Calculated properties

Ti₄GeSi₇ [I2₁2₁2₁, orthorhombic], neutral vacant Si site, under silicon-rich conditions, 8d position at fractional coordinates 0.16, 0.25, 0.62 by r2SCAN → defect formation energy 2.29 eV